Simulation summary

Formula	Symmetry	Method	Average hole effective mass [m_0]
Cs2MnVI6	Fm-3m	r2SCAN+U, averaged at 300 K	3.40
orthorhombic LuTeCl	Pmmn	r2SCAN, averaged at 300 K	0.43
CaCd2Sb2	P-3m1	r2SCAN+rVV10, averaged at 300 K	0.29
trigonal HgNbO3	P-3	r2SCAN+rVV10, averaged at 300 K	1.02
rhombohedral SrBeO2	R-3c	r2SCAN, averaged at 300 K	4.28
rhombohedral Sr3BeO4	R-3c	r2SCAN, averaged at 300 K	2.25
rhombohedral Hf2NbHS6	R3m	r2SCAN+D4, averaged at 300 K	0.50
orthorhombic Li2ZnGeO4	Pmn21	r2SCAN, averaged at 300 K	4.58